When hexagonal Ge2IrMg4Rh (#187) is calculated with PET-OMat-S (machine-learned potential), the shear modulus (Hill average) is 52.93 GPa, the Young's modulus (Hill average) is 133.5 GPa, the elastic constant C11 is 195.8 GPa, the elastic constant C12 is 94.53 GPa, the elastic constant C13 is 44.89 GPa and the elastic constant C33 is 122.3 GPa.
When orthorhombic As2B3InP2 (#38) is calculated with SevenNet-l3i5 (machine-learned potential), the shear modulus (Hill average) is 35.44 GPa, the Young's modulus (Hill average) is 95.75 GPa, the Poisson's ratio (Hill average) is 0.351 and the Vickers hardness (empirical estimate) is 5.352 GPa.
When monoclinic Al4N6ScY (#6) is calculated with PET-MAD-S 1.6 (machine-learned potential), the shear modulus (Hill average) is 95.99 GPa, the Young's modulus (Hill average) is 234.4 GPa, the highest zone-centre vibration of the computed cell is 806.8 cm⁻¹, the energy of mixing from YSc5N6 and YAl5N6 in the P2/m structure is 78.76 meV/atom, the Poisson's ratio (Hill average) is 0.221 and the longitudinal speed of sound in a polycrystal is 7.897 km/s.
We ran PET-OMAD-S (machine-learned potential) on triclinic BC2Mo2Sc2 (#1) and found that its shear modulus (Hill average) is 100.0 GPa, its Young's modulus (Hill average) is 245.3 GPa, its highest zone-centre vibration of the computed cell is 670.4 cm⁻¹, its energy of mixing from Sc2Mo2C3 and Sc2Mo2B3 in the C2/m structure is 17.64 meV/atom, its Poisson's ratio (Hill average) is 0.226 and its longitudinal speed of sound in a polycrystal is 7.000 km/s.
We ran MACE-MPA-0 (machine-learned potential) on Y8O5N (C222) and found that its shear modulus (Hill average) is 60.92 GPa, its Young's modulus (Hill average) is 154.3 GPa, its highest zone-centre vibration of the computed cell is 394.9 cm⁻¹, its energy of mixing from Y4N3 and Y4O3 in the I4/mmm structure is -15.07 meV/atom, its Poisson's ratio (Hill average) is 0.266 and its longitudinal speed of sound in a polycrystal is 5.769 km/s.
We ran DFT (PBEsol) on rhombohedral BaTiO3 (R3m) (remark: doubtful: two programs disagree under PBEsol) and found that its shear modulus (Hill average) is 58.75 GPa, its Young's modulus (Hill average) is 152.0 GPa, its Poisson's ratio (Hill average) is 0.294, its longitudinal speed of sound in a polycrystal is 5.741 km/s, its transverse speed of sound in a polycrystal is 3.103 km/s and its elastic Debye temperature is 442.0 K. When BaTiO3 (P4mm) is measured, the Young's modulus is 118 GPa (298 K, commercial ceramic), the longitudinal speed of sound is 5.5 km/s and the transverse speed of sound is 3160 m/s (298 K, poled ceramic, constant D (piezoelectrically stiffened)). When BaTiO3 (tetragonal, P4mm) is measured, the shear modulus is 67 GPa (polycrystal, 293 K) and the Poisson's ratio is 0.332 (polycrystal, 293 K, isotropic average from single-crystal data).
We ran SevenNet-l3i5 (machine-learned potential) on SrBi2TiO6 (R3) and found that its shear modulus (Hill average) is 20.81 GPa, its Young's modulus (Hill average) is 56.96 GPa, its elastic constant C11 is 139.6 GPa, its elastic constant C12 is 108.5 GPa, its elastic constant C13 is 35.12 GPa and its elastic constant C33 is 79.10 GPa.
We ran MACE-MPA-0 (machine-learned potential) on orthorhombic N4Ti2Zr (#63) and found that its shear modulus (Hill average) is 135.8 GPa, its Young's modulus (Hill average) is 345.6 GPa and its Poisson's ratio (Hill average) is 0.273.
When Cu4SiGeSe6 (Cm) is calculated with MACE-MPA-0 (machine-learned potential), the shear modulus (Hill average) is 20.87 GPa, the Young's modulus (Hill average) is 55.57 GPa, the highest zone-centre vibration of the computed cell is 371.8 cm⁻¹, the energy of mixing from Cu2SiSe3 and Cu2GeSe3 in the Cmc21 structure is -0.936 meV/atom, the Poisson's ratio (Hill average) is 0.331 and the longitudinal speed of sound in a polycrystal is 3.968 km/s.
When AgZnPS3O (P1) is calculated with DFT (PBEsol), the shear modulus (Hill average) is 17.44 GPa, the Young's modulus (Hill average) is 45.23 GPa, the highest zone-centre vibration of the computed cell is 962.8 cm⁻¹, the energy of mixing from AgZnPO4 and AgZnPS4 in the I-4 structure is 18.57 meV/atom, the Poisson's ratio (Hill average) is 0.297 and the longitudinal speed of sound in a polycrystal is 3.979 km/s.
When rhombohedral Fe2Ni5 (#166) is calculated with MACE-MPA-0 (machine-learned potential), the shear modulus (Hill average) is 80.74 GPa, the Young's modulus (Hill average) is 211.8 GPa, the elastic constant C11 is 314.1 GPa, the elastic constant C12 is 127.2 GPa, the elastic constant C13 is 107.7 GPa and the elastic constant C33 is 376.4 GPa.
We ran PET-OMat-S (machine-learned potential) on Hf4NbVGe4 (P4/m) and found that its shear modulus (Hill average) is 87.54 GPa, its Young's modulus (Hill average) is 219.3 GPa, its highest zone-centre vibration of the computed cell is 270.1 cm⁻¹, its energy of mixing from Hf2NbGe2 and Hf2VGe2 in the P4/mbm structure is 2.584 meV/atom, its Poisson's ratio (Hill average) is 0.253 and its longitudinal speed of sound in a polycrystal is 4.975 km/s.
We ran PET-OMat-S+D3(BJ) (machine-learned potential) on orthorhombic AlIn3P2Sb2 (#38) and found that its shear modulus (Hill average) is 25.59 GPa, its Young's modulus (Hill average) is 66.27 GPa, its Poisson's ratio (Hill average) is 0.295 and its Vickers hardness (empirical estimate) is 3.864 GPa.
When tetragonal Al8Ga4PdPtY2 (#139) is calculated with MACE-MPA-0 (machine-learned potential), the shear modulus (Hill average) is 42.66 GPa, the Young's modulus (Hill average) is 111.1 GPa, the highest zone-centre vibration of the computed cell is 329.0 cm⁻¹, the energy of mixing from YPdGa2Al4 and YPtGa2Al4 in the P4/mmm structure is 1.236 meV/atom, the Poisson's ratio (Hill average) is 0.302 and the longitudinal speed of sound in a polycrystal is 5.244 km/s.
We ran PET-OMAD-S+D3(BJ) (machine-learned potential) on monoclinic GaIn3S2SeTe (#6) (remark: doubtful: it relaxed to a cell whose proportions differ from the given one's by over 8%) and found that its shear modulus (Hill average) is 19.32 GPa, its Young's modulus (Hill average) is 49.63 GPa, its Poisson's ratio (Hill average) is 0.284, its longitudinal speed of sound in a polycrystal is 3.219 km/s, its transverse speed of sound in a polycrystal is 1.768 km/s and its elastic Debye temperature is 206.3 K.
We ran PET-OMat-S (machine-learned potential) on orthorhombic Rh6Ti5V (#71) and found that its shear modulus (Hill average) is 70.25 GPa, its Young's modulus (Hill average) is 187.4 GPa, its Poisson's ratio (Hill average) is 0.334, its longitudinal speed of sound in a polycrystal is 5.754 km/s, its transverse speed of sound in a polycrystal is 2.874 km/s and its elastic Debye temperature is 391.2 K.